formula, case, functional, remark, isotropic hyperfine parameter a(⁶⁹Ga) [MHz], ⁶⁹Ga anisotropic hyperfine parameter b (A∥ = a + 2b) [MHz]
wurtzite gallium mononitride, "complex formed by B replacing Ga and Mg replacing Ga, charge 0, spin 1/2, about C1 symmetry, nucleus: Ga with 4 N at 1.88 to 1.95 Å, 1.94 Å from the atom with the most spin", r2SCAN on HSE06 geometries, the isotropic part lacks core polarization; in a test radical the isotropic part was over 25% off the all-electron value, -97.8, 1.50